First-principles data

Q: What does HSE06 with spin-orbit coupling give for Ge<sub>7</sub>As (space group #164)?
A: The theoretical band gap is 0.10 eV.